bare AlN(10-10), ordered monolayer of the carboxylic acid C19H38O2 (R-COOH → RCOO* + H*, R = octadecyl, H* on a surface anion), 3.24 molecules per nm², 1 per cell by rev-vdW-DF2 (remark: this kind of calculation missed its lab check; such tilts were far too large) -> chain tilt with respect to the substrate normal 53 deg
cubic Y2O3 (space group #206), nearest-neighbor O_i–O_i pair, charge +1, spin 1/2, about C1 symmetry, nucleus: Y with 6 O at 2.16 to 2.32 Å, 2.3 Å from the atom with the most spin by r²SCAN on HSE06 geometries (remark: the isotropic part lacks core polarization) -> ⁸⁹Y Fermi contact coupling a_iso 3.24 MHz, axial component b of the ⁸⁹Y hyperfine tensor (where A∥ = a + 2b) -0.14 MHz
second intermediate in the aqueous cleavage of the Si-C bond of SiF3-C6H5 (a cluster model of a low-k film, as made or after a plasma) by OH⁻, 3 further explicit waters, etchant at 1 mol/L, associative path; at this point: adduct by B3LYP-D4/C-PCM -> Si–C distance to the leaving group 1.920 Å
amorphous indium gallium zinc oxide with an atomic ratio of In:Ga:Zn = 3:2:1, Zn atom (bonded to 4 O at 1.90 to 2.12 Å), defect-free, quenched sample 4 by r²SCAN with semicore states (remark: such values missed their lab check; a learned potential made the glass) -> ⁶⁷Zn quadrupole coupling constant (C_Q) 27.5 MHz
amorphous oxide of In and Ga in the atomic ratio 2:1, O atom (neighbours Ga at 1.87 Å (which has 4 O), In at 2.10 Å (6 O), In at 2.13 Å (6 O)), defect-free, quenched sample 5, rearranged to a lower form, 1 eV broadening, energy scale calibrated to ZnO's measured peak by LAK with a full core hole on r²SCAN geometries (remark: not checked against measurements; a learned potential made the glass) -> O K-edge XAS peak cross-section (1st of 4 peaks) 0.95 Mb, cross section at the 2nd of 4 maxima in the O K-edge NEXAFS 0.86 Mb, O K-edge absorption cross section at the 3rd of 4 peaks 0.87 Mb, σ_peak (O K-edge, peak 4 of 4) 0.57 Mb
3C-SiC (space group F-43m), Li on C's site, charge +1, 2 unpaired electrons, Li relaxed off the site, like an interstitial beside a vacancy, no free-carrier scattering, 1e20 defects/cm³ by r²SCAN + T-matrix and Boltzmann transport (remark: this method missed its lab check on dopants that give free carriers; leaves out scattering by the defect's spin or reorientation; may not be converged in the phonon mesh; rough, as a distortion around the defect is nearly unstable) -> LTC at 300 K with the defect modelled solely by its mass difference ΔM 498 W/mK
amorphous InGaZnO4 (cooled at 3 K/ps), O atom (bonded to 2 In and 1 Ga; to 2 In and 2 Ga without the defect; 1.45 Å from the defect) at an O vacancy (charge +2; the missing O was bonded to 2 In and 1 Ga; nearest metals In at 2.0 Å, Ga at 2.1 Å, Ga at 2.5 Å, In at 2.7 Å and Ga at 3.3 Å) by LAK on r²SCAN geometries (remark: such values missed their lab check; a learned potential made the glass) -> ¹⁷O quadrupolar coupling constant C_Q 4.47 MHz
Al(iPr-amd) adsorbed on Al/Cu-terminated θ-CuAl2(101), iPr-amd: N,N'-diisopropylacetamidinate by r²SCAN+rVV10//rev-vdW-DF2 (remark: the same calculation in rev-vdW-DF2 missed its lab check) -> reaction energy to form it from solid aluminum and gaseous CH4, NH3 and H2 5.82 eV
Ga vacancy near the HfO2/GaN(0001) interface, 1.6 Å into the GaN from interface 2, the N face, (000-1), of GaN against HfO2, at a site bonded to 4 N by r2SCAN meta-GGA (remark: one site in one model; the defect moves or rebonds away from this site; includes a wider rearrangement of the stack; not converged with the cell's size; the same calculation in HSE06 missed its lab check) -> Et − Ev (+4/+2), GaN 0.37 eV
Ru(acac)2(CO)2 adsorbed on Ru(10-15) precovered with 5.9 NH per nm², 1.69 nm² cell, acac: acetylacetonate by r²SCAN+rVV10//rev-vdW-DF2 (remark: the same calculation in rev-vdW-DF2 missed its lab check on clean surfaces; an adsorbed state may be short-lived; the search may have missed a lower arrangement of the layer) -> ΔΔE_ads vs. clean surface (positive = weaker binding) 1.46 eV
the reaction Ir(CH2CHCHCH2)(Cp)* → Ir(CH2CHCCH2)(Cp)* + H* on Ir(211) precovered with 7.7 NH per nm², 1.82 nm² cell by harmonic transition-state theory on optB88-vdW//rev-vdW-DF2 (remark: the same calculation in rev-vdW-DF2 missed its lab check on clean surfaces' barriers; the barrier may be too high, as the path starts above the reactants' lowest state; any barrier to entering the layer is left out; may be too fast, as any rise to the separated fragments isn't counted) -> log10 of the reactive sticking coefficient at 300 °C, neglecting site blocking by the layer 0.0
Bi3 Sb1 Te6 (space group #166), B_i, an ordered alloy by HSE06 hybrid DFT (remark: a lower state may be missing; spin-orbit coupling matters here, and is left out; this method missed its lab check) -> transition level (+3/+1) above Ev 0.38 eV, transition level (+3/+1) below Ec 0.34 eV
SiH3CH3* → CH3* + SiH3* over CoSi(100) terminated by Co and Si, iPr-amd precoverage 1.3 nm⁻², 1.56 nm² cell, iPr-amd: N,N'-diisopropylacetamidinate by RPBE//rev-vdW-DF2 (remark: the barrier may be too high, as the path starts above the reactants' lowest state; the clean surface was searched harder than the layer; the clean surface's cell may differ in width; the clean surface's value is doubtful) -> transition-state destabilisation relative to the clean surface, both energies referenced to the gas (positive = less stable) 0.65 eV
oxygen at an interstitial site near the junction of monoclinic-phase HfO2(001) and amorphous SiO2, 0.1 Å into the monoclinic HfO2 from interface 1, bonded to 1 O at charge +2, bonded to 2 Si at charge -2 by TASK (remark: one site in one model; shallow levels aren't counted; includes a wider rearrangement of the stack; the defect moves or rebonds away from this site; its depth differs with its charge) -> thermodynamically stable charge state at EF = E_VBM of monoclinic HfO2 2 e, lowest-formation-energy charge state for EF at the conduction band edge of m-HfO2 -2 e
Hf(CpH)(NH2)Cl adsorbed on Hf/N-terminated HfN(100) by RPBE//rev-vdW-DF2 (remark: the same calculation in rev-vdW-DF2 missed its lab check) -> formation energy relative to Hf(s), CH4(g), HCl(g), NH3(g) and H2(g) 2.85 eV
4H-SiC slab with SiO2-covered polar surfaces, C atom (bonded to 4 Si at 1.87 to 1.97 Å; 3.1 Å from the defect's centre; 1.3 Å into the 4H-SiC from the interface at the Si face (0001) of 4H-SiC) at a C vacancy (charge +2; 3.8 Å into the 4H-SiC from the interface at the Si face (0001) of 4H-SiC) in a stack by HSE06 hybrid DFT (remark: one small model of the interface) -> IAO partial charge on C in the ground state -1.04 e